[r2SCAN+rVV10] α-cristobalite SiO2(101) carrying 4.9 Q3 silanols per nm², with 0.6 OH per nm² exchanged for F, in-plane supercell area: 1.63 nm2 (remark: from a provisional projection): mean ICOHP of the intact back bonds to O before the modification (surface Si bonded to 1 F of the added atoms) = -9.00 eV, mean ICOHP of the intact back bonds to O after the modification (surface Si bonded to 1 F of the added atoms) = -9.18 eV
[ωB97M-V/SMD//B3LYP-D4] aqueous Si(OSiH3)3-OH + HF + H3O⁺ reaction (Si–O cleavage, SiO2 cluster model), microsolvated by 3 additional H2O, c(preassociated etchant) = 1 mol/L, associative path (remark: this method missed its lab check): gas-phase electronic part of the Gibbs energy barrier at 25 °C = -24.0 kJ/mol, continuum solvation part of the Gibbs energy barrier at 25 °C = 18.3 kJ/mol, zero-point part of the Gibbs energy barrier at 25 °C = 13.7 kJ/mol, thermal enthalpy part of the Gibbs energy barrier at 25 °C = -4.8 kJ/mol, entropic (-TΔS) part of the Gibbs energy barrier at 25 °C = 68.7 kJ/mol